Simulation summary

Within LAK, B2 lanthanum antimonide is found to have a density of states within about 0.2 eV of the Fermi energy of 0.560 states/eV per atom and an average v$_F$ of 3.600 10⁵ m/s. CuNi$_2$Se$_4$ [No. 12] was studied in HSE06 hybrid DFT, where its density of states within about 0.2 eV of the Fermi energy equals 0.442 states/eV per atom. Si$_4$CSn$_3$ [No. 25] (-1% (001) biaxial strain) was studied in TM, where its density of states within about 0.2 eV of the Fermi energy equals 0.151 states/eV per atom. Within HISS, Pd$_2$Si (palladium silicide) [No. 189] (-1% (11$\bar{2}$0) biaxial strain) is found to have a density of states within about 0.2 eV of the Fermi energy of 0.152 states/eV per atom, a strain energy of 1.501 meV atom⁻¹ and a mean in-plane stress σ$_∥$ (positive = tensile) of -1.825 GPa. Within DFT (PBEsol), RuIrO$_4$ [No. 65] (under uniaxial strain of +2% in the [010] direction) is found to have a density of states within about 0.2 eV of the Fermi energy of 0.488 states/eV per atom, a strain energy of 5.257 meV atom⁻¹ and a stress along the uniaxial loading direction (positive for tension) of 8.336 GPa. Co7Ag [Fm-3m] (on the lattice of Rh7Ag) was studied in r²SCAN+rVV10, where its density of states within about 0.2 eV of the Fermi energy equals 0.999 states/eV per atom, its spin polarisation of the electronic states near the Fermi level equals -70.02 % and its largest local magnetic moment (spin contribution) equals 2.094 μB. Fe5CoPd2Ni2 [P4/mmm] (+1% biaxial strain in the (001) plane) was studied in HSE06 hybrid DFT (remark: doubtful: it relaxed to a cell whose proportions differ from the given one's by over 8%), where its density of states within about 0.2 eV of the Fermi energy equals 0.283 states/eV per atom, its spin polarisation of the electronic states near the Fermi level equals -18.57 %, its largest local magnetic moment (spin contribution) equals 3.545 μB, its strain energy equals -1.738 meV atom⁻¹ and its mean in-plane stress σ$_∥$ (positive = tensile) equals -1.461 GPa. Au$_2$InBi$_2$ [No. 194] was studied in DFT (PBEsol), where its density of states within about 0.2 eV of the Fermi energy equals 0.349 states/eV per atom. Within PBEsol+SOC, GdZrSb [I4/mmm] is found to have a density of states within about 0.2 eV of the Fermi energy of 1.156 states/eV per atom, a largest local magnetic moment (spin contribution) of 6.872 μB and a maximum absolute m$_{orb}$ over all atomic sites of 0.066 μB. C40 TiSi2 [P6222] (+1.5% uniaxial strain along [1-100], other dimensions held) was studied in revTPSS, where its density of states within about 0.2 eV of the Fermi energy equals 0.400 states/eV per atom. Within DFT (PBEsol), Pt$_4$NiCu$_5$ [No. 123] (-1% (001) biaxial strain) (remark: doubtful) is found to have a density of states within about 0.2 eV of the Fermi energy of 1.021 states/eV per atom, a spin polarisation of the electronic states near the Fermi level of -17.66 % and a largest local magnetic moment (spin contribution) of 0.280 μB. Cs₂UI₆ [P-3m1] was studied in r2SCAN meta-GGA (remark: doubtful), where its density of states within about 0.2 eV of the Fermi energy equals 0.484 states/eV per atom and its spin polarisation of the electronic states near the Fermi level equals 100 %. A15 V$_3$Au [No. 223] (under uniaxial strain of +1% in the [110] direction) was studied in MS-B86bl, where its density of states within about 0.2 eV of the Fermi energy equals 1.614 states/eV per atom. FeIr$_7$ [No. 225] was studied in DFT (PBEsol) (remark: not the ground state), where its density of states within about 0.2 eV of the Fermi energy equals 1.085 states/eV per atom, its spin polarisation of the electronic states near the Fermi level equals 26.14 % and its largest local magnetic moment (spin contribution) equals 2.636 μB. Within SCAN, SbNiF$_6$ [No. 148] is found to have a density of states within about 0.2 eV of the Fermi energy of 0.185 states/eV per atom, a spin polarisation of the electronic states near the Fermi level of -81.73 % and a largest local magnetic moment (spin contribution) of 1.690 μB. PbCu$_2$O$_3$ [No. 65] (lattice parameters set to CaCu$_2$O$_3$ values) was studied in WC, where its density of states within about 0.2 eV of the Fermi energy equals 0.371 states/eV per atom.